Computed values

HSE06 predicts that the (100) surface of Mg2AgGaSe4 (I-42m) (11.9 Å film) has an average nearest-neighbour interatomic distance of 2.443 Å, an extent of the slab's atomic coordinates along the surface normal of 12.31 Å and a shortest interatomic distance d_min of 2.325 Å.

PBEsol predicts that praseodymium oxysulfide (P-3m1) has a density of electronic states g(E) within roughly 0.2 eV on either side of the Fermi level of 2.567 states/eV per atom, a spin polarisation in the vicinity of the Fermi level of 100 % and a maximum atom-resolved spin moment of 1.813 μB.

r2SCAN+SOC gives Ni substituting for Pt in IrPtGe (F-43m) (1 in 8) a density of electronic states g(E) within roughly 0.4 eV on either side of the Fermi level of 0.362 states/eV per atom.

HSE06 gives the Si2CGe(010) surface (Cm) (10.0-Å-thick slab) (remark: doubtful: this k-mesh is coarse for a metal) a VBM depth below vacuum of 5.1 eV.

r2SCAN+rVV10 predicts that a sheet of WTe2 (P-6m2) (2 layers) has a cleavage energy of 0.3 J m-2.

r²SCAN gives Sc2Co3CuAu3 (Cm) a density of electronic states g(E) within roughly 0.4 eV on either side of the Fermi level of 0.547 states/eV per atom, a spin polarisation in the vicinity of the Fermi level of -27.30 % and a maximum atom-resolved spin moment of 1.722 μB.

HSE06 gives Cu-site Ru (RuCu) in NbIrCu4 (F-43m) (1-in-16 replacement) (remark: doubtful: it includes the strain energy of another functional's geometry) a ΔE_sub of 1.2 eV.

r²SCAN predicts that the (100) surface of Co3NiCu3 (I4mm) (3.7 Å film) has a magnetic moment per atom of 1.0 μ_B/atom.

r²SCAN predicts that a neutral Y vacancy (VY) in Y3IrAl3SnGe (P3) (supercell of 27 atoms) has an average outward displacement of the defect's nearest neighbors of -0.038 Å and a max. displacement of host atoms of 0.138 Å.

PET-OMAD-S (machine-learned potential) gives HfZrMoZn (F-43m) an E_f of -0.2 eV atom⁻¹.

PBEsol predicts that the RhPdZnGa(110) surface (P4mm) (12.9-Å-thick slab) has an electron work function of 4.9 eV.

HISS gives the Mg2HfGa5(100) surface (I4/mmm) (4.0-Å-thick slab) (remark: doubtful: it includes the strain energy of another functional's geometry) a γ_surf of 1.1 J m-2.

r2SCAN+SOC gives Hf-site K (KHf) in HfWSi (Pnma) (1-in-8 replacement) a density of electronic states g(E) within roughly 0.4 eV on either side of the Fermi level of 0.288 states/eV per atom.

LDA predicts that a neutral Ga vacancy (site 4 of 8) in Ga8P2As3Sb3 (Pm) (32-atom cell, from the pure elements) (remark: doubtful: it includes the strain energy of another functional's geometry) has an E_f of 2.6 eV.

r2SCAN+SOC predicts that AuCu5Ga2 (I4/mmm) has a density of electronic states g(E) within roughly 0.4 eV on either side of the Fermi level of 0.289 states/eV per atom.

HSE06 predicts that a neutral Ga vacancy (VGa) (4-fold site) in BaPtGa3 (I4mm) (supercell of 25 atoms) has a density of electronic states g(E) within roughly 0.4 eV on either side of the Fermi level of 0.423 states/eV per atom.

optB88-vdW predicts that Sc substituting for Ta in Ta2VRh (P42/mmc) (1 in 16) (remark: doubtful: it includes the strain energy of another functional's geometry) has a ΔE_sub of 0.2 eV.

PET-MAD-S 1.6 (machine-learned potential) predicts that YZrZn2 (Fm-3m) has a longitudinal wave velocity of the polycrystalline aggregate of 4.042 km/s, a transverse sound velocity vt of the polycrystalline aggregate of 1.821 km/s and an elastic Debye temperature θD of 223.4 K.

PBEsol gives the B5P2AsSb2(100) surface (C2) (11.5-Å-thick slab) a VBM depth below vacuum of 4.8 eV.

LDA gives Sc-site Cd (CdSc) in ordered Sc0.5In0.25Al0.25N (Cmmm) (1-in-8 replacement) (remark: doubtful: it includes the strain energy of another functional's geometry) a ΔE_sub of 6.6 eV.

r²SCAN predicts that Te substituting for S (site 4 of 4) in a sheet of Hf3TiS4Se4 (1 in 12) has an electron affinity of 5.4 eV.

LDA predicts that the neutral I self-interstitial (I_i) in CsGeO6I (P312) (supercell of 27 atoms) has a calculated maximum bandgap in the neighbourhood of the Fermi energy of 1.393 eV and a calculated electronic gap between occupied and empty levels of 0.000 eV.

r2SCAN+rVV10 gives Ga-site Mo (MoGa) in hexagonal InGaO3 (1-in-6 replacement) (remark: doubtful: the moment doesn't fit the electron count, so bands are partly filled on this k-mesh) a calculated maximum bandgap in the neighbourhood of the Fermi energy of 2.302 eV and a calculated electronic gap between occupied and empty levels of 0.000 eV. Experiment gives undoped InGaO3 (β-Ga2O3 type, C2/m) a band gap of 3.3 eV (approximate).

HSE06 gives Zr substituting for Cd in Cu2CdSnTe4 (I-42m) (1 in 4) (remark: doubtful: it includes the strain energy of another functional's geometry) a ΔE_sub of 0.3 eV.

rev-vdW-DF2 gives a neutral C interstitial (C_i) in ZrNbGe2Sb2 (P4mm) (supercell of 24 atoms) a density of electronic states g(E) within roughly 0.4 eV on either side of the Fermi level of 0.352 states/eV per atom.

PBEsol gives Ta5VRhNi (Pmm2) a longitudinal wave velocity of the polycrystalline aggregate of 4.992 km/s, a transverse sound velocity vt of the polycrystalline aggregate of 2.663 km/s and an elastic Debye temperature θD of 353.1 K.

r²SCAN predicts that Cr2CoNi5 (I4/mmm) (remark: doubtful) has a density of electronic states g(E) within roughly 0.4 eV on either side of the Fermi level of 1.030 states/eV per atom, a spin polarisation in the vicinity of the Fermi level of 77.23 %, an arithmetic mean of the Voigt and Reuss shear moduli of 85.18 GPa, an E_VRH of 222.4 GPa, a maximum phonon frequency at Γ (simulation cell) of 302.2 cm^-1 and a maximum atom-resolved spin moment of 2.699 μB.

r2SCAN+SOC gives the BaPd2SnSb(100) surface (P4/nmm) (4.7-Å-thick slab) an electron work function of 3.6 eV.

PBEsol gives the Au8Sn(001) surface (I4/mmm) (6.1-Å-thick slab) an electron work function of 4.9 eV.

r²SCAN predicts that the Sr2O5I(001) surface (C2) (11.3-Å-thick slab) has a density of electronic states g(E) within roughly 0.2 eV on either side of the Fermi level of 0.479 states/eV per atom.

TM predicts that P substituting for S (5-fold site) in LaAuS2 (Pbcm) (1 in 16) (remark: doubtful: it includes the strain energy of another functional's geometry) has a ΔE_sub of 2.5 eV.

r²SCAN predicts that Ca3Ag2Ga (P4/mmm) has an E_f of -0.4 eV atom⁻¹.